Simulation summary

With DFT-r2SCAN, we obtain for a (101) film of Th2Ag (about 9 Å thick, with Au for the outermost Ag) a work function of 3.25 eV.
Calculations on a neutral V(Sb) center in rhombohedral Sb (32-atom simulation cell) with vdW-DF yield a density of states within about 0.4 eV of the Fermi energy of 0.339 states/eV per atom.
With PET-OMat-S (machine-learned potential), we obtain for the (11-20) surface plane of rhombohedral Cd4SSeTe2 (R3m, #160) (4.4 Å thick layer) an E_surf of 0.16 J m-2.
Calculations on a Si(Ga) center (next to 1 As and 3 P) in trigonal InGa2PAs2 (P3m1, #156) (25% Si doping) with HSEsol yield a calculated highest occupied to lowest unoccupied eigenvalue gap of 0.000 eV.
Calculations on the (11-20) surface of MoRu (P-6m2) (5.5 Å film) with DFT-PBEsol yield a work function of 4.43 eV.
With DFT-PBE, we obtain for monoclinic Zn4SnGe3O12 (Cm, #8) (remark: doubtful) a direction-averaged hole mass mh (harmonic mean) of 2.009 m0.
Calculations on a two-dimensional (2D) nanosheet of monoclinic HfZrSe2Te2 (P2/m, #10) (2-layer-thick film) with DFT (LDA) yield a work function of 5.19 eV.
With DFT-PBEsol, we obtain for tetragonal WGeSi (I4mm, #107) a density of states within about 0.4 eV of the Fermi energy of 0.195 states/eV per atom, a G_VRH of 167.5 GPa, a Young's modulus (Voigt–Reuss–Hill average) of 397.9 GPa, an elastic stiffness coefficient c11 of 385.6 GPa, an elastic stiffness coefficient c12 of 137.2 GPa and an elastic stiffness coefficient c13 of 103.0 GPa.
Calculations on the (010) surface of BaAg2TiSe4 (I222) (11.2 Å film) with DFT-PBE (remark: doubtful: it includes the strain energy of another functional's geometry) yield an E_surf of 0.10 J m-2.
Calculations on monoclinic BiSbO4 with HSE06@PBE yield a calculated maximum gap around the Fermi energy of 3.840 eV and a calculated highest occupied to lowest unoccupied eigenvalue gap of 3.840 eV.
With PBE+D3, we obtain for a two-dimensional (2D) nanosheet of monoclinic BiSb3Se3Te3 (Pm, #6) (1-layer) (remark: doubtful) a valence band maximum below the vacuum level of 5.01 eV.
With HSE06@PBE, we obtain for alpha-LiGaO2 a calculated band gap of 5.73 eV. When LiGaO2 (orthorhombic, Pna21) is measured, the band gap is 5.6 eV.
Calculations on a Te(As) center in trigonal Al3P2As (P3m1, #156) (1/4 substitution) with HSEsol (remark: doubtful) yield a total spin moment ms of the cell of 0.500 Bohr magnetons and a largest atomic spin magnetic moment of 0.005 Bohr magnetons.
With HSE06@PBE, we obtain for HfSnO4 (Pmn21) a calculated maximum gap around the Fermi energy of 3.776 eV and a calculated highest occupied to lowest unoccupied eigenvalue gap of 3.776 eV.
With r²SCAN+SOC, we obtain for orthorhombic TaWMo2 (Cmm2, #35) (remark: doubtful: it includes the strain energy of another functional's geometry) a formation energy of -0.06 eV per atom.
Calculations on monoclinic Si2GeN4 (P21/m, #11) with DFT-r2SCAN yield an a-axis length of 7.724 Å, a b-axis length of 2.961 Å and a cell parameter along the c axis of 7.768 Å.